First-principles data

hybrid DFT (HSE06) run on B-Nb2O5 (#15), iron interstitial (Fe(i)), Δμi = 0 for all elements, relative to the elemental phases (remark: a lower state may be missing; an unsure finite-size correction; a hybrid suits this metal reservoir poorly; not checked against measurements) finished: formation energy with Fermi level at valence band top (charge +6) = -11.55 eV
LAK on r2SCAN geometries run on Si-doped BAs (F-43m, 5.7×10²⁰ cm⁻³, 1.56% of As sites substituted), periodically doped with neutral impurities, r2SCAN cell parameters from before doping, excluding SOC (remark: the same calculation in HSE06 missed its lab check) finished: optical effective mass (undoped host with as many holes in rigid bands) = 0.338 m_e, unscreened plasma energy (undoped host with as many holes in rigid bands) = 1.53 eV
DFT-PBEsol run on one Pd adatom at the A step of Hf(0001), the step with a square microfacet finished: distance to the nearest Hf atom (at the step's foot) = 2.65 Å, magnitude of its Hirshfeld spin moment (at the step's foot) = 0.00 μB
r2SCAN on r2SCAN+rVV10 geometries run on pristine p(2×2)-reconstructed Ge(100) with buckled dimers, S atom (bonded to H and C, and to Ge of the surface) of intact adsorbed MeSH, surface coverage 0.78 nm⁻² (remark: less sure, as electrons probably drifted into a level that the hole pulls down) finished: Bader charge of S (with the core hole, counting its charge) = -0.09 e, adsorbate's gain of Bader electrons with the core hole (which overstates the charge transfer) = 0.47
DFT (r2SCAN) run on In-Ga-O in the amorphous phase (In:Ga at. ratio 1:5), O atom (bonded to 1 In and 2 Ga at 1.82 to 2.13 Å), non-defective cell, melt-quench realization 5 (remark: such values missed their lab check; a learned potential made the glass) finished: quadrupole coupling C_Q of ¹⁷O = 6.45 MHz, field-gradient asymmetry η = 0.17
DFT (r2SCAN) run on monoclinic HfO2, hydrogen interstitial complexed with a niobium substitutional on hafnium (H(i)–Nb(Hf)), total spin moment of 1 μB in the +1 charge state and 0 μB in the 0 charge state, with a metastable structure in the +1 charge state (remark: a lower electronic state was found; one vibration describes it poorly; the host also self-traps holes; such barriers missed their lab check, and real ones can be far lower) finished: Marcus capture barrier (hole capture at charge 0) = 0.00 eV
r2SCAN+rVV10//rev-vdW-DF2 run on HCO adsorbed on CO-precovered Ir(211) with 9.1 CO per nm², lateral cell area: 1.09 nm² (remark: the same calculation in rev-vdW-DF2 missed its lab check on clean surfaces) finished: formation energy (against CH4(g), H2O(g) and H2(g)) = 1.58 eV, change in adsorption energy from the clean surface (positive if weaker) = 0.87 eV
DFT-PBEsol run on α-cristobalite SiO2(101) surface with 4.9 single silanol groups per nm², band of the Si-O stretch of OH bonded to Si (mixed with the bend of OH bonded to Si; motion of the slab's own bonds; 8 modes per cell) at the reacting site after the step O-MoOCl3* + H2O → O-MoOCl2(OH)* + HCl (earlier: MoOCl4 binds at O-H and loses Cl as HCl), A_cell = 1.6 nm² (remark: not checked against measurements; the product may have lower forms; rough, from few k-points) finished: infrared intensity (per cell, summed over both in-plane directions) = 1500 km/mol
optB88-vdW//rev-vdW-DF2 run on atomic N adlayer on Al/Ru-terminated RuAl(110), lateral cell area: 1.01 nm² (remark: not checked against measurements) finished: mean formation energy per adsorbate (1.0 per nm², against N2(g)) = -0.86 eV, mean formation energy per adsorbate (3.9 per nm², against N2(g)) = -0.77 eV, mean formation energy per adsorbate (5.9 per nm², against N2(g)) = -0.56 eV, mean formation energy per adsorbate (7.9 per nm², against N2(g)) = -0.42 eV
r2SCAN+rVV10 run on fluorinated β-Ga2O3(010), with 2.9 terminal F and 8.7 bridging F per nm², etch step *GaF3 + *O + HF(g) + H2O(g) → *GaF3-F + *O-H + H2O(g) (HF splitting its H-F bond over GaF3 and O, with H2O as the proton's relay), 1.37 nm² cell (remark: the surface is metastable, as it has a lower form) finished: zero-point correction to the co-adsorption energy of both molecules before reaction = 0.18 eV, zero-point correction to the reaction energy (from the separated reactants to the separated products) = 0.13 eV
G0W0@ωB97X-D3(BJ)//ωB97X-D3(BJ) run on gaseous HfI(NMe2)2, name: bis(dimethylamido)iodohafnium (remark: not checked against measurements) finished: binding energy of occupied level 7 (counted from the highest, with levels of like energy grouped) = 11.7 eV, binding energy of occupied level 8 (counted from the highest, with levels of like energy grouped) = 13.2 eV, binding energy of occupied level 9 (counted from the highest, with levels of like energy grouped) = 13.5 eV, binding energy of occupied level 10 (counted from the highest, with levels of like energy grouped) = 14.1 eV, binding energy of occupied level 11 (counted from the highest, with levels of like energy grouped) = 15.3 eV, binding energy of occupied level 12 (counted from the highest, with levels of like energy grouped) = 15.6 eV
DFT-PBEsol run on adsorbed W monomer on Si(100)-(2×1) with one H at each end of every surface dimer (remark: the same calculation in r2SCAN+rVV10 missed its lab check on barriers; the adatom is metastable, as it's lower once it enters or rearranges the surface; it may sink or react before it hops; it lies within the top layers, so is no ordinary adatom; it has partly or wholly broken a bond of the surface; assumes that the spin changes freely along the path) finished: hopping diffusion barrier in the easiest direction = 1.207 eV
DFT (r2SCAN) run on tetragonal (P42/nmc) Hf0.5Zr0.5O2 with Al on 6.25% of the cation sites and P on 6.25% of the cation sites, stress-free, one quasi-random Hf14Zr14Al2P2O64 cell (remark: not checked against measurements; the tetragonal cell is distorted, and is tetragonal only on average) finished: mean optical permittivity = 4.65
DD-RSH-CAM run on Dy2O3 (Ia-3), interstitial Pd (remark: a lower state may be missing; this method missed its lab check on levels) finished: emission width at 300 K (electron capture at charge +2) = 0.75 eV
r2SCAN+rVV10//rev-vdW-DF2 run on HCOOH/Rh(111) precovered with hfac at a density of 1.3 nm⁻², 1.57 nm² cell, hfac: hexafluoroacetylacetonate (remark: the same calculation in rev-vdW-DF2 missed its lab check on clean surfaces; the slab's lower magnetic state isn't used) finished: adsorption energy (negative if bound) = -1.12 eV
ωB97M-V//ωB97X-D3(BJ) run on the gas-phase protolysis SiH(CH3)2(N(CH3)2) + H2 → SiH2(CH3)(N(CH3)2) + CH4 (remark: this method missed its lab check on activation energies) finished: activation enthalpy at 298 K (from separated reactants, singlet path) = 271.1 kJ/mol
HSE06 + transition-state theory with r2SCAN prefactors run on O vacancy holding two H in amorphous In-Ga-Zn oxide (In:Ga:Zn = 3:1:2), mean across sites (remark: a learned potential made the glass; not checked against measurements) finished: log10 of the lowest-barrier hop's rate per second (charge 0, H moves among the metals, at 100 °C) = 3.8, log10 of the lowest-barrier hop's rate per second (charge 0, H moves among the metals, at 250 °C) = 6.2, log10 of the lowest-barrier hop's rate per second (charge 0, H moves among the metals, at 400 °C) = 7.5
HSE06 ΔSCF on HSE06+D3(BJ) geometries run on amorphous HfO2 on monolayer WSe2, Se atom (bonded to 3 W at 2.51 to 2.52 Å; 3.1 Å from the defect's centre; 1.6 Å into the monolayer WSe2 from the interface) at an O dangling bond (backed by two Hf) with F in place of the O (charge 0; 1.4 Å into the amorphous HfO2 from the interface) in a stack (remark: atoms' shifts narrowly missed their lab check; one small model of the interface) finished: core-level Se 3d binding-energy shift (relative to the mean line inside the monolayer WSe2 without the defect) = -0.06 eV
r2SCAN+rVV10 run on orthorhombic (Pca2_1) Hf0.5Zr0.5O2(001) ferroelectric capacitor with Mo(110) electrodes at zero bias, 8 cation planes thick, ordered alloy, bcc Mo strained to fit the film, abrupt single-domain model, polarization counted from cubic fluorite, with Ta in place of the metal of the electrode's first plane at its top interface, polarized away from the top interface, at the interface that the polarization points away from (remark: not checked against measurements) finished: areal density of contacts from the film's O to the electrode's Ta = 20.2 per nm², shortest length of contacts from the film's O to the electrode's Ta = 2.07 Å, mean length of contacts from the film's O to the electrode's Ta = 2.19 Å, areal density of contacts from the film's Hf to the electrode's Ta = 16.4 per nm², shortest length of contacts from the film's Hf to the electrode's Ta = 3.01 Å, mean length of contacts from the film's Hf to the electrode's Ta = 3.59 Å
DFT (r2SCAN) run on Ga-Zn-O in the amorphous phase (Ga:Zn at. ratio 2:1), 24 Zn atoms, non-defective cell, melt-quench realization 3 (remark: not checked against measurements; a learned potential made the glass) finished: mean initial-state Zn 1s binding-energy shift (of the 16 bonded to 4 O, relative to the mean of all) = -0.07 eV, mean initial-state Zn 1s binding-energy shift (of the 5 bonded to 5 O, relative to the mean of all) = 0.06 eV
B3LYP-D4/C-PCM run on second transition state in the aqueous cleavage of the Si-C bond of Si(OSiH3)2(OH)-CH3 (a cluster model of a low-k organosilicate) by water (helped by ethylenediamine), 3 further explicit waters, etchant at 1 mol/L, associative path; at this point: Si-C breaks and H transfer finished: Si-C distance (bond to the leaving group) = 2.559 Å, magnitude of the imaginary frequency = 906 cm-1
r2SCAN+rVV10 on rev-vdW-DF2 geometries run on bare (111)-oriented aluminum surface, ordered monolayer of the phosphonic acid C4H11O3P (R-PO(OH)2 → RPO3* + H2, R = butyl), grafting density 4.84 molecules/nm², 1 per simulation cell (remark: not checked against measurements; a thicker slab binds a little more weakly; the molecules pull a cation off the surface, and may etch it) finished: reaction energy per molecule (from the uncoated surface and the gas, negative if favourable) = -4.30 eV
LAK on r2SCAN geometries run on amorphous InGaZnO_x (In/Ga/Zn molar ratio 2/1/2), O atom (bonded to 1 In, 1 Ga and 2 Zn; to 1 Ga and 2 Zn without the defect; 3.94 Å from the defect) at interstitial H (charge -1; as H on metal; nearest metals Zn at 1.7 Å, Ga at 2.0 Å, Zn at 2.0 Å, Ga at 3.1 Å and Zn at 3.2 Å) (remark: such values missed their lab check; a learned potential made the glass; usually not the lowest form at this charge) finished: quadrupole coupling C_Q of ¹⁷O = 1.58 MHz
DFT-PBEsol run on InGaZnO4 (amorphous, surface OH: 6.9 nm⁻²), band of the Si-N stretch of N bonded to two C and Si (mixed with the symmetric N-C stretch of CH3 bonded to N; one mode per cell) at the reacting site before the step O-H* + O-SiMe2(NMe2)* → (O)2SiMe2* + HNMe2 (earlier: SiMe2(NMe2)2 binds at O-H and loses NMe2 as HNMe2), A_cell = 1.2 nm² (remark: not checked against measurements; one small patch, and a learned potential made the glass) finished: infrared intensity (per cell, field normal to the surface) = 10 km/mol
transition-state theory on PBEsol run on single Ni atom adsorbed at the B step edge (triangular microfacet) of Zr(0001) (remark: the same calculation in r2SCAN+rVV10 missed its lab check on barriers; the adatom is metastable, as it's lower once it enters or rearranges the surface; the prefactor is assumed, and may be tenfold off) finished: rate per path of descending the step by exchange (25 °C) = 3e+08 s⁻¹, rate per path of descending the step by exchange (100 °C) = 2e+09 s⁻¹, rate per path of descending the step by exchange (250 °C) = 1.7e+10 s⁻¹, rate per path of descending the step by exchange (400 °C) = 5.5e+10 s⁻¹
PBEsol on HSE06 geometries run on bixbyite O3Y2, hafnium substitutional on yttrium complexed with a germanium substitutional on yttrium (HfY–GeY), charge -1, spin 1/2, on the Y site with 6 O at a mean 2.28 Å and the Y site with 6 O at a mean 2.28 Å, about C1 symmetry, nucleus: O with 3 Y at 2.18 to 2.24 Å, 2.95 Å from the atom with the most spin finished: isotropic ¹⁷O hyperfine coupling a = -8.70 MHz, axial ¹⁷O hyperfine coupling b (A∥ = a + 2b) = -2.59 MHz, quadrupole coupling eQVzz/h of ¹⁷O = -0.85 MHz, net spin on the atom (in its Voronoi cell) = 0.024 electrons
HSE06 on r2SCAN geometries run on amorphous In-Ga-Zn oxide (In:Ga:Zn = 1:2:1), O atom (bonded to 1 In and 2 Ga; 3.99 Å from the defect) at interstitial H (charge -1; as a hydroxyl; nearest metals Ga at 2.4 Å, Ga at 2.4 Å, In at 2.8 Å, Ga at 2.9 Å and Ga at 3.0 Å) (remark: such values missed their lab check; a learned potential made the glass; it may ionize in a larger cell; metals trap two of the electrons, and in HSE06 such forms are almost never as stable as charge +1; includes a lasting rearrangement of the glass) finished: quadrupole coupling C_Q of ¹⁷O = 5.33 MHz
hybrid DFT (HSE06) run on an O vacancy with added H near the interface of Al2O3 on GaN(0001), 1.1 Å into the amorphous Al2O3 from interface 1, the Ga face, (0001), of GaN against Al2O3 (remark: one site in one model; its depth differs with its charge) finished: net spin moment (charge state -1) = 0.00 μB, length of the H atom's shortest bond, to Al (charge state -1) = 1.587 Å, intrinsic atomic orbital (IAO) charge of the H atom (charge state -1) = -0.27 e
DD-r2SCAN run on wurtzite AlN (P63mc), Hf on Al's site, net spin 0 μB at charge +1 and 1 μB at charge 0 finished: transition level above valence band (+1/0) = 5.43 eV, transition level below conduction band (+1/0) = 1.22 eV
r2SCAN+rVV10//rev-vdW-DF2 run on decomposition of surface-bound SiH(CH3)3 to surface-bound Si(CH3)3 and H on Mo(110) with 5.3 coadsorbed I atoms per nm², lateral cell area: 1.12 nm² (remark: the same calculation in rev-vdW-DF2 missed its lab check on clean surfaces' barriers) finished: activation barrier from the adsorbed reactant = 0.49 eV
DFT (r2SCAN) run on WC (P-6m2), B trapped at a vacancy of C, B next to 6 W and 2 C finished: shortest B-W distance = 2.22 Å, shortest B-C distance = 2.84 Å, distance of B from the nearest ideal C site (a vacated one) = 0.00 Å
B2GP-PLYP-D3(BJ)//ωB97X-D3(BJ) run on gas-phase dissociation Mg(SiMe3)2 → Mg(SiMe3) + SiMe3 (remark: not checked against measurements) finished: bond dissociation energy at 0 K = 2.24 eV